Computed values

formula; symmetry; theory; F_vib including zero-point energy at 50 K [meV/atom]; F_vib including zero-point energy at 100 K [meV/atom]; F_vib including zero-point energy at 200 K [meV/atom]; F_vib including zero-point energy at 298 K [meV/atom]; F_vib including zero-point energy at 600 K [meV/atom]; F_vib including zero-point energy at 1000 K [meV/atom]
Ac₂CeRb₃S₆; C2/m; r²SCAN+rVV10; 25; 20; -4; -39; -190; -449
V₃O₇; Pmmn; r²SCAN+U+rVV10; 79; 78; 71; 56; -21; -177
MnIn4SnS8; R3m; r2SCAN meta-GGA; 32; 28; 9; -21; -154; -391
beta′-MoO₃; -; r2SCAN meta-GGA; 75; 74; 65; 50; -33; -196
UCu₃K₂S₅; Cmcm; r2SCAN meta-GGA; 30; 26; 6; -25; -162; -404
Ca₃SeO₆; R3̄; r2SCAN meta-GGA; 68; 67; 60; 46; -33; -194
TaZrC₂; R3̄m; r2SCAN meta-GGA; 70; 68; 59; 43; -40; -207
InS; P6₃/mmc; r²SCAN+rVV10; 33; 28; 8; -23; -159; -399
Li6Zr2O7; C2/c; r2SCAN meta-GGA; 69; 68; 61; 47; -31; -190
Ba₅Ru₂O₁₁; C2/c; r2SCAN meta-GGA; 52; 48; 33; 10; -102; -307
KOH; P2₁/c; r2SCAN meta-GGA; 128; 126; 113; 92; -3; -179
Fe₂P; P6̄2m; r2SCAN meta-GGA; 47; 45; 34; 14; -88; -282